Computed values

Formula; System; Method; Remark; Result
substrate-free ZrO₂ film 6 cation layers thick, cut parallel to the (1̄11) plane of the monoclinic P21/c crystal; 2 Zr of the outermost cation layer replaced by In, with 1 O vacancy, per 44 Å² cell, no adsorbates; one-shot HSE06 on r2SCAN+rVV10 orbitals and geometries; not checked against measurements; E_sol(In) per In, bixbyite In₂O₃ absorbed, monoclinic ZrO₂ expelled 0.183 eV per In
a free-standing (0001) film of 7 cation layers cut from α (corundum, R-3c) Al2O3; indexed on a 4.8 × 4.8 × 13.0 Å cell, 2×2 cell, bare, doped with 1 In for Al per 78 Å² cell, dopants in the outermost cation layer; LDA on r2SCAN+rVV10 geometries; not checked against measurements; "solution energy (taking up bixbyite In2O3 and giving off corundum) 0.545 eV per In; change in vacuum-level discontinuity on dopant incorporation (surface near the dopants minus remote surface) -0.44 eV"